Computed values

At the HSE06+D3(BJ) level, SnSTe [P63mc] (+2% uniaxial strain along [1-100], other dimensions held) shows a DOS within ~0.2 eV of E_F of 0.084 states/eV per atom, an energy difference ΔE with respect to the unstrained lattice of 2.826 meV/atom and an applied uniaxial stress (σ > 0 for tension) of 1.832 GPa.
At the HLE16 level, ordered HfRhAs0.5P0.5 [P-4m2] (remark: doubtful) shows a direction-averaged optical dielectric constant of 16.99 and a long-wavelength index of refraction (isotropic average) of 4.121.
According to MS2, V2PdN [P63/mmc] (on the lattice of Ti2PdN) has a theoretical E_gap of 0.00 eV.
At the DFT (LDA) level, CaZr2Pd2 [I4/mmm] shows an average volume per atom of 21.9 Å3/atom.